Computed values

[a collision-limit estimate on ωB97M(2)//PBE0-D3(BJ) with Lindemann falloff] the gas-phase reaction AlBr3 → AlBr2 + Br (remark: not checked against measurements): upper bound on the rate constant as log10(k/s⁻¹), 300 °C, 100 Pa N2 = -23.3
[HSE06 on r²SCAN geometries] amorphous InGaZnO4 of low density (4.75 g/cm³), O atom (bonded to 2 In and 1 Ga at 1.82 to 2.16 Å), defect-free, quenched sample 2 (remark: such values missed their lab check; a learned potential made the glass): oxygen-17 quadrupolar coupling C_Q = 5.49 MHz